crystal	space group	system	functional	strong optical absorption onset E_onset at 10 μm⁻¹ [eV]	589 nm reflectivity [%]	index of refraction at 589 nm	optical constant k at λ = 589 nm	index of refraction at 193 nm	optical constant k at λ = 193 nm
2H-tungsten ditelluride	P63/mmc, #194	at 3 GPa	r2SCAN+rVV10	1.500	43.21	4.530	1.151	1.475	2.372